Calculations on GaMgNi₆ in P4/mmm with MACE-MPA-0 (machine-learned potential) yield a formation energy of -0.18 eV/atom.
Calculations on WIrCu4 in F-43m with DFT-PBEsol yield a formation energy of 0.12 eV/atom.